DFT results

* Ba2Sr2La2Cu6O13 [Fmm2]: r2SCAN+U mean atoms-in-molecules (AIM) basin volume for Ba 23.3 Å³, mean atoms-in-molecules (AIM) basin volume for Sr 17.3 Å³, mean atoms-in-molecules (AIM) basin volume for La 17.1 Å³, mean atoms-in-molecules (AIM) basin volume for Cu 12.1 Å³, mean atoms-in-molecules (AIM) basin volume for O 13.1 Å³
* NaIn5I6 [C2/m]: r2SCAN+rVV10 mean atoms-in-molecules (AIM) basin volume for Na 10.5 Å³, mean atoms-in-molecules (AIM) basin volume for In 32.2 Å³, mean atoms-in-molecules (AIM) basin volume for I 50.4 Å³
* YPd3Sn2 [P63/mmc]: DFT (r2SCAN) mean atoms-in-molecules (AIM) basin volume for Y 15.2 Å³, mean atoms-in-molecules (AIM) basin volume for Pd 20.1 Å³, mean atoms-in-molecules (AIM) basin volume for Sn 20.1 Å³
* C16H11N4O3Re [P-1]: r2SCAN+rVV10 mean atoms-in-molecules (AIM) basin volume for Re 13.6 Å³, mean atoms-in-molecules (AIM) basin volume for C 10.7 Å³, mean atoms-in-molecules (AIM) basin volume for O 19.3 Å³, mean atoms-in-molecules (AIM) basin volume for N 13.2 Å³, mean atoms-in-molecules (AIM) basin volume for H 6.0 Å³
* hcp Pt [P63/mmc]: DFT (r2SCAN) mean atoms-in-molecules (AIM) basin volume for Pt 15.4 Å³
* Cr(SO4)2 [P1]: r2SCAN+U mean atoms-in-molecules (AIM) basin volume for Cr 7.1 Å³, mean atoms-in-molecules (AIM) basin volume for S 3.5 Å³, mean atoms-in-molecules (AIM) basin volume for O 15.1 Å³
* V3C2P [P63/mmc]: DFT (r2SCAN) mean atoms-in-molecules (AIM) basin volume for V 8.0 Å³, mean atoms-in-molecules (AIM) basin volume for C 10.8 Å³, mean atoms-in-molecules (AIM) basin volume for P 16.4 Å³
* C13H12Br2N4OZn [P-1]: r2SCAN+rVV10 mean atoms-in-molecules (AIM) basin volume for Zn 11.8 Å³, mean atoms-in-molecules (AIM) basin volume for C 9.5 Å³, mean atoms-in-molecules (AIM) basin volume for O 17.9 Å³, mean atoms-in-molecules (AIM) basin volume for N 13.1 Å³, mean atoms-in-molecules (AIM) basin volume for H 5.8 Å³, mean atoms-in-molecules (AIM) basin volume for Br 41.5 Å³
* CsNpF4 [Pnma]: r2SCAN+U mean atoms-in-molecules (AIM) basin volume for Cs 31.9 Å³, mean atoms-in-molecules (AIM) basin volume for Np 18.0 Å³, mean atoms-in-molecules (AIM) basin volume for F 14.2 Å³
* NaCe5Te8 [I-4]: r2SCAN+rVV10 mean atoms-in-molecules (AIM) basin volume for Na 10.0 Å³, mean atoms-in-molecules (AIM) basin volume for Ce 22.3 Å³, mean atoms-in-molecules (AIM) basin volume for Te 40.0 Å³
* C8H21O4PS [P-1]: r2SCAN+rVV10 mean atoms-in-molecules (AIM) basin volume for C 10.3 Å³, mean atoms-in-molecules (AIM) basin volume for H 5.9 Å³, mean atoms-in-molecules (AIM) basin volume for P 6.3 Å³, mean atoms-in-molecules (AIM) basin volume for O 17.4 Å³, mean atoms-in-molecules (AIM) basin volume for S 3.8 Å³
* Ca2BiSb2 [P4/mbm]: r2SCAN+rVV10 mean atoms-in-molecules (AIM) basin volume for Ca 15.3 Å³, mean atoms-in-molecules (AIM) basin volume for Bi 37.5 Å³, mean atoms-in-molecules (AIM) basin volume for Sb 41.3 Å³
* Ba2(CN2)F2 [P-3m1]: DFT (r2SCAN) mean atoms-in-molecules (AIM) basin volume for Ba 25.8 Å³, mean atoms-in-molecules (AIM) basin volume for C 8.8 Å³, mean atoms-in-molecules (AIM) basin volume for N 21.5 Å³, mean atoms-in-molecules (AIM) basin volume for F 16.5 Å³
* TiCo3Ir2Al2 [P-4m2]: DFT (r2SCAN) mean atoms-in-molecules (AIM) basin volume for Ti 8.6 Å³, mean atoms-in-molecules (AIM) basin volume for Co 12.3 Å³, mean atoms-in-molecules (AIM) basin volume for Ir 23.9 Å³, mean atoms-in-molecules (AIM) basin volume for Al 5.1 Å³
* Mg6Ir7Al16 [Fm-3m]: DFT (r2SCAN) mean atoms-in-molecules (AIM) basin volume for Mg 7.3 Å³, mean atoms-in-molecules (AIM) basin volume for Ir 42.1 Å³, mean atoms-in-molecules (AIM) basin volume for Al 7.6 Å³
* Mg6PdIn [P4/mmm]: DFT (r2SCAN) mean atoms-in-molecules (AIM) basin volume for Mg 8.9 Å³, mean atoms-in-molecules (AIM) basin volume for Pd 57.5 Å³, mean atoms-in-molecules (AIM) basin volume for In 49.8 Å³